Simulation summary

## Ti (titanium) (#194), close-packed step edges (alternating A/B) on the (0001) face, non-reconstructed (01-19) vicinal with single-height steps separating terraces of width 11.3 Å, per-step average over the alternating pair
RPBE on rescaled PBEsol geometries results
remark: the same calculation in r2SCAN+rVV10 missed its lab check
formation energy per step-edge period: 199 meV
step energy per unit length: 67.1 meV/Å

## WO2 adsorbed on W(110)
rev-vdW-DF2 results
remark: this method missed its lab check on binding energies
harmonic Gibbs free energy of adsorption at 10 Pa and 200 °C: -5.01 eV
harmonic Gibbs free energy of adsorption at 10 Pa and 300 °C: -4.73 eV
harmonic Gibbs free energy of adsorption at 10 Pa and 400 °C: -4.45 eV

## beta-gallium oxide (#12), Cuᵢ defect, in the lowest-energy configuration along its migration path
DFT-PBEsol results
remark: a rival form or path lies close; not checked against measurements
V_rel (q = +2, EF = VBM): 12.8 Å³
relaxation volume ΔV_rel of the +2 charge state, Fermi energy at the conduction band edge: 27.5 Å³

## isolated N⁰–Pb⁰ atom pair, lowest-lying state found, rV(r)/(Z_1Z_2) in atomic units
scalar-relativistic r2SCAN results
remark: not checked against measurements; lacks spin-orbit coupling, which matters here
screening function at r = 1.4 Å: 0.00129
screening function at r = 1.5 Å: 0.000565
screening function at r = 1.6 Å: 7.8e-05
screening function at r = 1.8 Å: -0.000414
screening function at r = 2 Å: -0.000547